Calculated properties

Formula, Space group, System, Method, Volume [Å³/atom]
Hg2 Se4 Te1 Zn3, No. 160, at p = 2 GPa, Stillinger-Weber (force field), 25.2